{"formula": "reaction NiCl2* + SiI3* → NiCl* + SiClI3* on Ni/Si-terminated NiSi(010) (axes b < a < c)", "xc": "RPBE//rev-vdW-DF2", "remark": "an adsorbate has partly split; a reactant or product has no intact minimum; further bonds break past the saddle", "ΔE‡ from the separately adsorbed reactants [eV]": 0.46}
{"formula": "gaseous CoCl2(SMe2)", "case": "name: dichloro(dimethyl sulfide)cobalt", "xc": "G0W0@ωB97X-D3(BJ)//ωB97X-D3(BJ)", "remark": "not checked against measurements", "E_B of occupied level 19 (numbered from the HOMO, degenerate levels grouped) [eV]": 14.1, "E_B of occupied level 20 (numbered from the HOMO, degenerate levels grouped) [eV]": 14.2, "E_B of occupied level 21 (numbered from the HOMO, degenerate levels grouped) [eV]": 14.9, "E_B of occupied level 22 (numbered from the HOMO, degenerate levels grouped) [eV]": 15.2, "E_B of occupied level 23 (numbered from the HOMO, degenerate levels grouped) [eV]": 15.6, "E_B of occupied level 24 (numbered from the HOMO, degenerate levels grouped) [eV]": 15.9}
{"formula": "the reaction N2O* → NO* + N* on Rh(111) precovered with 6.0 Cl per nm²", "case": "1.01 nm² cell", "xc": "harmonic transition-state theory on RPBE//rev-vdW-DF2", "remark": "the barrier may be too high, as the path starts above the reactants' lowest state", "lg(k_fwd/s⁻¹) at 200 °C": 3.1, "lg(k_fwd/s⁻¹) at 300 °C": 4.6, "lg(k_fwd/s⁻¹) at 400 °C": 5.7, "log10 of the site-normalized backward rate constant in s⁻¹ at unit coverages, 300 °C": 1.4, "log10 of the reactive uptake coefficient at 300 °C, excluding site blocking by the layer": -11.5}
{"formula": "NTi", "sg": "Fm-3m", "case": "self-supporting film (orientation (100), thickness 5.08 nm), at 300 K, for charge transport in the [011] direction in a slab of 24 atomic planes", "xc": "RPBE on rescaled r2SCAN geometries", "remark": "not checked against measurements", "ballistic Landauer conductance per width [G₀/nm]": 78.8, "ballistic conductance per unit area [×10¹⁵ S/m²]": 1.19, "ballistic conductance per unit area normalised by its bulk value": 0.968, "conductivity normalised by its bulk value at the same constant τ": 0.928}
{"formula": "zircon (O4SiZr)", "case": "defect pair of a H interstitial defect and Al incorporated on the Si sublattice (H_i–Al_Si), charge +1, spin 1/2, about C1 symmetry, nucleus: Zr with 8 O at 2.06 to 2.32 Å, 2.23 Å from the atom with the most spin", "xc": "PBEsol on HSE06 geometries", "⁹¹Zr nuclear quadrupole coupling constant (NQCC) [MHz]": -22.5, "atomic spin population (Voronoi partitioning) [electrons]": -0.009}
{"formula": "unsupported (111) nanosheet comprising 5 cationic layers of orthorhombic Pbcn-Hf0.5Zr0.5O2", "case": "indexed with a = 4.9 Å, b = 5.7 Å, c = 5.2 Å, Hf and Zr on alternating planes, each surface with 2 × (2 F in place of one O) per 48 Å²", "xc": "LDA on r2SCAN+rVV10 geometries", "remark": "not checked against measurements; the bare film is only metastable", "E(products) − E(reactants) per O replaced by 2 F when the clean slab reacts with HF and liberates H2O [eV]": -2.537}
{"formula": "CoTi", "sg": "Pm-3m", "case": "carbon trapped by the cobalt vacancy, C coordination: 2 Co + 4 Ti, vacancy E_f included, reference states: C (diamond) and pure Co", "xc": "r2SCAN", "remark": "not checked against measurements; run without spin, though r2SCAN and PBEsol would make the crystal ferromagnetic; a site further from the vacancy may bind it more", "dissolution energy neglecting zero-point vibrations [eV]": -0.37}
{"formula": "bulk PbF2 crystal", "sg": "Fm-3m", "case": "etch reaction PbF2(s) + C2H6(g) → PbF(C2H5)(g) + HF(g)", "xc": "ωB97M-V//r2SCAN+rVV10", "remark": "only r2SCAN+rVV10 has a lab check's verdict", "overall reaction energy per atom removed [eV]": 4.08}